{"compound": "cleavage of iodine from surface-bound SiI₃, with SiI₂ and I both staying adsorbed, on TaSi₂(10-12) terminated by silicon", "method": "harmonic transition-state theory on optB88-vdW//rev-vdW-DF2", "remark": "the same calculation in rev-vdW-DF2 missed its lab check on barriers; the surface itself rearranges", "log10 of the backward rate constant in s⁻¹ (300 °C, per site at unit coverages)": 8.6}
{"compound": "the reaction NH2* → NH* + H* on Si-terminated tetragonal MoSi2(112) precovered with 16.9 Si per nm²", "system": "1.24 nm² cell", "method": "harmonic transition-state theory on optB88-vdW//rev-vdW-DF2", "remark": "the same calculation in rev-vdW-DF2 missed its lab check on clean surfaces' barriers; the surface itself rearranges; the layer rearranges into a lower form than its reference; the layer has a lower arrangement that the search missed; may be too fast, as any rise to the separated fragments isn't counted", "log10 of the backward rate constant in s⁻¹ (300 °C, per site at unit coverages)": -5.6}
{"compound": "decomposition of adsorbed SiHN(C(CH₃)(NCH₃))(CH₃) to adsorbed N,N'-dimethylacetamidinate and adsorbed SiH over the Ni/Si-terminated (111) surface of NiSi", "system": "Me-amd: N,N'-dimethylacetamidinate", "method": "harmonic transition-state theory on r2SCAN+rVV10//rev-vdW-DF2", "remark": "the same calculation in rev-vdW-DF2 missed its lab check on barriers; the saddle has no imaginary mode on a rigid slab", "log10 of the backward rate constant in s⁻¹ (300 °C, per site at unit coverages)": 3.2}
{"compound": "cleavage of hydrogen from surface-bound N(CH₃)₃, with CH₃N(CH₂)CH₃ and H both staying adsorbed, on Al₃Ta(110) terminated by aluminum", "method": "harmonic transition-state theory on rev-vdW-DF2", "remark": "this method missed its lab check on barriers; a lower minimum than the products' lies just after the saddle", "log10 of the backward rate constant in s⁻¹ (300 °C, per site at unit coverages)": 2.9}
{"compound": "the reaction Al(CH3)3Cl* + RuCl(CO)3* → Ru(CH3)Cl(CO)3* + Al(CH3)2Cl* on Al-terminated RuAl(100)", "method": "harmonic transition-state theory on r2SCAN+rVV10//rev-vdW-DF2", "remark": "the same calculation in rev-vdW-DF2 missed its lab check on barriers", "log10 of the backward rate constant in s⁻¹ (300 °C, per site at unit coverages)": 8.5}
{"compound": "the reaction Hf(NH)Cl3* → HfCl3* + NH* on Hf/N-terminated HfN(100)", "method": "harmonic transition-state theory on rev-vdW-DF2", "remark": "this method missed its lab check on barriers; the program warned about an electronic state; only an estimate, as no saddle converged", "log10 of the backward rate constant in s⁻¹ (300 °C, per site at unit coverages)": 10.4}
{"compound": "cleavage of fluorine from surface-bound SiHF₂, with SiHF and F both staying adsorbed, on NbSi₂(10-12) terminated by silicon", "method": "harmonic transition-state theory on rev-vdW-DF2", "remark": "this method missed its lab check on barriers; the surface itself rearranges", "log10 of the backward rate constant in s⁻¹ (300 °C, per site at unit coverages)": 8.9}
{"compound": "SiH₃F* dissociation to SiH₂F* + H* at the (211) surface of iridium", "method": "harmonic transition-state theory on RPBE//rev-vdW-DF2", "remark": "a pose with a barely broken bond is lower; it probably has a faster way to split; no saddle was found on the path", "log10 of the backward rate constant in s⁻¹ (300 °C, per site at unit coverages)": -1.7}
{"compound": "reaction CuI* + Al* → AlI* + Cu* on Cu(111)", "method": "harmonic transition-state theory on rev-vdW-DF2", "remark": "this method missed its lab check on barriers; close to its periodic image, so may depend on the cell's size", "log10 of the backward rate constant in s⁻¹ (300 °C, per site at unit coverages)": 11.7}
{"compound": "MoO(NH₃)* → MoO* + NH₃* on the Mo/N-terminated β-Mo₂N(001) surface", "method": "harmonic transition-state theory on rev-vdW-DF2", "remark": "this method missed its lab check on barriers; the program warned about an electronic state", "log10 of the backward rate constant in s⁻¹ (300 °C, per site at unit coverages)": 4.9}
{"compound": "reaction Si2Cl6* → 2 SiCl3* on Si-terminated C54-TiSi2(111)", "method": "harmonic transition-state theory on RPBE//rev-vdW-DF2", "remark": "only an estimate, as no saddle converged", "log10 of the backward rate constant in s⁻¹ (300 °C, per site at unit coverages)": -5.1, "log10 of the reaction probability per collision from the gas (300 °C)": -20.7}
{"compound": "the reaction Al(CH3CH(CH3)O)(CH3)2* → Al(CH3)2* + CH3CH(CH3)O* on Al-terminated Al3Ti(110)", "method": "harmonic transition-state theory on RPBE//rev-vdW-DF2", "remark": "only an estimate, as no saddle converged; a reactant or product has no intact minimum", "log10 of the backward rate constant in s⁻¹ (300 °C, per site at unit coverages)": 8.8}